Calculated properties

DFT-r2SCAN predicts that a magnesium-on-gallium substitution in zinc-blende gallium(III) phosphide (charge -1, atom: P with 3 Ga at 2.32 to 2.33 Å and 1 Mg at 2.46 Å, 2.5 Å from the defect) has a Bader charge of P (ground state) of -1.04 e and a change in the Bader charge of P (from the perfect crystal) of -0.24 e. DFT-r2SCAN gives a complex of a phosphorus antisite on the indium site and a phosphorus antisite on the indium site in zinc-blende indium(III) phosphide (defect charge of +2) a Bader charge of P (one atom 0.9 Å from the defect's centre) of -0.38 e, a Bader charge of P (mean over 2 atoms 2.3 Å from the defect's centre) of 0.05 e, a Bader charge of P (mean over 4 atoms 3.2 Å from the defect's centre) of -0.56 e, a Bader charge of In (mean over 2 atoms 3.3 Å from the defect's centre) of 0.81 e, a Bader charge of In (one atom 3.4 Å from the defect's centre) of 0.83 e and a Bader charge of P (one atom 4.3 Å from the defect's centre) of -0.56 e. DFT-r2SCAN gives P at a vacancy trap on the Ta sublattice of TaSi2 (tantalum disilicide) (space group P6_222, no. 180) (P coordinated by 7 Si and 2 Ta) a Bader charge of P of -1.00 e and a Bader volume of P of 16.5 Å³. DFT-r2SCAN predicts that a phosphorus interstitial defect in Ni3Si (trinickel silicide) (space group Pm-3m, no. 221) (a further low-energy defect structure, host Ni shifted out of lattice positions, 8 Ni and 2 Si around the P atom, which lies 1.01 Å from the closest ideal Ni site) has a Bader charge of P of -0.70 e and a Bader volume of P of 12.3 Å³. r2SCAN on r2SCAN+rVV10 geometries gives a P atom (bonded to 3 Cl, and to 2 Si of the surface) of intact adsorbed PCl3 on clean NiSi(010) (Pnma setting, b the shortest axis) (0.89 nm⁻² coverage) (remark: the thin slab distorts; the surface is metastable, as it has a lower form; at best metastable, as a reacted form is lower) a Bader charge of P (ground state) of 0.47 e, a Bader charge of P (with the core hole, counting its charge) of 0.06 e and an adsorbate's gain of Bader electrons with the core hole (which overstates the charge transfer) of 0.95.